{"formula": "La2 Lu1 O6 Y1", "sg": "No. 6", "xc": "vdW-DF-C09", "calculated smallest direct gap [eV]": 3.917}
{"formula": "CuPt-ordered GaP0.5As0.5", "xc": "HSE", "calculated smallest direct gap [eV]": 1.885, "observed": "GaP0.5As0.5 (alloy, F-43m): smallest direct gap = 2.04 eV (polycrystal, 1e+17 carriers per cm³, 300 K, electroreflectance)"}
{"formula": "C2 Sn1 Zr1", "sg": "No. 115", "xc": "HSE06@PBE", "calculated smallest direct gap [eV]": 1.675}
{"formula": "ordered Cd0.5Hg0.5Se", "sg": "No. 156", "case": "+0.5% (0001) biaxial strain", "xc": "r²SCAN", "remark": "doubtful: the gap is so narrow that the bands may be crossed or inverted", "calculated smallest direct gap [eV]": 0.085}
{"formula": "Al1 In1 O3", "sg": "No. 8", "case": "-3% (001) biaxial strain, out-of-plane dimension fixed", "xc": "revPBE+D3", "calculated smallest direct gap [eV]": 1.851}
{"formula": "Al5 As6 In1", "sg": "No. 8", "case": "constrained to the InGa5As6 lattice", "xc": "GGA-PBEsol", "calculated smallest direct gap [eV]": 1.495}
{"formula": "As4 B1 Ga1 In2", "sg": "No. 82", "xc": "mBJ", "calculated smallest direct gap [eV]": 1.251}
{"formula": "ordered Cd0.5Hg0.5S", "sg": "No. 160", "case": "uniaxial strain ∥ [11-20]: +1%", "xc": "WC", "calculated smallest direct gap [eV]": 0.301}